## LaMg2Ga4 in Immm
r2SCAN results
number of electrons in occupied 4p states per Ga atom: 2.6
occupied Ga 4p band centre relative to E<sub>F</sub>: -2.43 eV

## monoclinic Ga<sub>3</sub>Ru<sub>4</sub>Sc<sub>2</sub> in C2/m
r2SCAN results
number of electrons in occupied 4p states per Ga atom: 2.2
occupied Ga 4p band centre relative to E<sub>F</sub>: -3.17 eV

## YRhAgIn in F-43m
r2SCAN results
number of electrons in occupied 5s states per In atom: 1.2
occupied In 5s band centre relative to E<sub>F</sub>: -6.19 eV
number of electrons in occupied 5p states per In atom: 2.4
occupied In 5p band centre relative to E<sub>F</sub>: -2.69 eV

## MgMnPa2O8 in C2
r2SCAN results
number of electrons in occupied 2p states per O atom: 4.8
barycentre of the filled part of the O 2p band referenced to the valence band edge E<sub>v</sub>: -2.35 eV

## cubic Ga<sub>12</sub>SnY<sub>4</sub> in Im-3m
r2SCAN results
number of electrons in occupied 4d states per Y atom: 2.2
occupied Y 4d band centre relative to E<sub>F</sub>: -2.65 eV
number of electrons in occupied 4s states per Ga atom: 1.1
occupied Ga 4s band centre relative to E<sub>F</sub>: -6.31 eV
number of electrons in occupied 4p states per Ga atom: 2.1
occupied Ga 4p band centre relative to E<sub>F</sub>: -3.66 eV

## monoclinic O<sub>6</sub>ThTi<sub>2</sub> in C2/c
r2SCAN results
number of electrons in occupied 6d states per Th atom: 1.3
barycentre of the filled part of the Th 6d band referenced to the valence band edge E<sub>v</sub>: -2.96 eV
number of electrons in occupied 5f states per Th atom: 0.6
barycentre of the filled part of the Th 5f band referenced to the valence band edge E<sub>v</sub>: -1.81 eV
number of electrons in occupied 3d states per Ti atom: 1.9
barycentre of the filled part of the Ti 3d band referenced to the valence band edge E<sub>v</sub>: -2.88 eV

## monoclinic As<sub>2</sub>Sc<sub>4</sub>SeTe in P2/m
r2SCAN results
number of electrons in occupied 5s states per Te atom: 1.7
occupied Te 5s band centre relative to E<sub>F</sub>: -12.66 eV
number of electrons in occupied 5p states per Te atom: 4.7
occupied Te 5p band centre relative to E<sub>F</sub>: -4.23 eV
number of electrons in occupied 4p states per Se atom: 4.8
occupied Se 4p band centre relative to E<sub>F</sub>: -4.54 eV

## hexagonal Cu<sub>2</sub>S<sub>7</sub>U<sub>3</sub> in P6<sub>3</sub>
r2SCAN results
number of electrons in occupied 3d states per Cu atom: 9.6
barycentre of the filled part of the Cu 3d band referenced to the valence band edge E<sub>v</sub>: -2.58 eV
number of electrons in occupied 6d states per U atom: 2.3
number of electrons in occupied 5f states per U atom: 2.9
barycentre of the filled part of the U 5f band referenced to the valence band edge E<sub>v</sub>: -0.75 eV
number of electrons in occupied 3p states per S atom: 4.5